Simulation summary

1. Ni₅In₃ in Cmmm, no. 65: HSEsol (remark: doubtful: the k-mesh, or the interpolation on it, may be too coarse) density of electronic states g(E) within roughly 0.2 eV on either side of the Fermi level 0.415 states/eV per atom
2. Fe₆InSb in P4/mmm, no. 123: r²SCAN density of electronic states g(E) within roughly 0.2 eV on either side of the Fermi level 0.411 states/eV per atom, electron spin polarization in an energy window around E_F -18.75 %, highest spin moment of any atom 2.828 μB, atomic orbital magnetic moment (most magnetic element) 0.055 μB